CdZn$_3$Se$_3$Te in P3m1 by GGA-PBEsol -> elastic constant C13 35.19 GPa, elastic constant C33 107.9 GPa, elastic constant C44 18.68 GPa, Poisson's ratio (Hill average) 0.324, longitudinal speed of sound in a polycrystal 3.935 km/s, transverse speed of sound in a polycrystal 2.009 km/s
CsKRb$_2$Ag$_4$Te$_4$ in I4mm by MACE-MPA-0 (machine-learned potential) -> shear modulus (Hill average) 8.98 GPa, Young's modulus (Hill average) 23.06 GPa, elastic constant C11 36.20 GPa, elastic constant C12 12.60 GPa, elastic constant C13 11.93 GPa, elastic constant C33 21.14 GPa
ScCo$_3$B$_2$ in P6/mmm by PET-OMat-S (machine-learned potential) -> highest zone-centre vibration of the computed cell 733.1 cm⁻¹
Ta3Sb in Pm-3n by HSE (remark: without LO-TO splitting) -> highest zone-center phonon 216 cm⁻¹
KNa$_2$Au$_3$SbP in R3m by PET-OMAD-S (machine-learned potential) -> volume 24.2 Å³ per atom
CaCdAsH in P6$_3$mc, +1.5% uniaxial strain along [11-20] by GAM -> energy relative to the unstrained cell 0.856 meV/atom, uniaxial stress, positive in tension 0.889 GPa
La2AuAl7 in P4mm by GGA-PBEsol -> volume 20.6 Å³ per atom
TaTiB$_4$ in P6/mmm by mBEEF -> volume 8.7 Å³ per atom
BeZnSe$_2$ in Pmc2$_1$ by HSE -> formation energy -0.88 eV per atom
Al$_4$PAsSb$_2$ in Pmm2 by r²SCAN -> volume 25.3 Å³ per atom
ZnLaNi$_2$As$_2$ in P$\bar{3}$m1, on the lattice of MgLaNi2As2 by MS0 -> density of states within about 0.2 eV of the Fermi level 0.581 states/eV per atom
Zr$_2$Nb in I4/mmm by HSE03+SOC -> density of states within about 0.2 eV of the Fermi level 1.488 states/eV per atom, mean Fermi velocity 3.462 10⁵ m/s
TiCoNiAl in Pmmm by LDA (remark: doubtful: it includes the strain energy of another functional's geometry) -> formation energy -0.59 eV per atom
NaPbCl$_3$ in Pm by SevenNet-0 (machine-learned potential) -> lowest optical phonon at the zone centre (negative if imaginary) 35.94 cm⁻¹
SrSn4Se5 in Immm, -2% uniaxial strain along [010] by r²SCAN (remark: without LO-TO splitting) -> highest zone-center phonon 202 cm⁻¹
InSnSb in P3m1, +1.5% uniaxial strain along [0001] by GGA-PBEsol -> computed band gap 0.00 eV
PoAlGaTe4 in I-4 by DSH -> computed smallest direct gap 2.333 eV
Zr$_2$TiNb$_6$ in Fmmm by HSE -> computed band gap 0.00 eV
LaAg$_2$GeSi in I4mm by HSE -> density of states within about 0.2 eV of the Fermi level 0.200 states/eV per atom
LuSeF in Cmcm by GGA-PBEsol -> volume 20.1 Å³ per atom
Tl2O2ClI in Pmm2 by r2SCAN+D3(BJ) -> highest zone-centre vibration of the computed cell 549.1 cm⁻¹
MgHfAg$_2$ in Fm$\bar{3}$m by GGA-PBEsol -> density of states within about 0.2 eV of the Fermi level 0.480 states/eV per atom, mean Fermi velocity 5.546 10⁵ m/s, shear modulus (Hill average) 39.25 GPa, Young's modulus (Hill average) 105.2 GPa, elastic constant C11 133.1 GPa, elastic constant C12 97.26 GPa
Ba$_2$Sc$_2$O$_5$ in P4/mmm by HSE -> formation energy -3.28 eV per atom
Mg3Si2 in P4/mbm by PET-OMat-S (machine-learned potential) -> bulk modulus 60 GPa